Co2Ge3, (010)-cut slab, thickness t ≈ 10 Å by vdW-DF3-opt1 -> calculated band gap 0.00 eV
GdCuGa3 (I4mm), (100) surface, 4.1 Å film by PBEsol+SOC -> surface energy per unit area 1.23 J/m²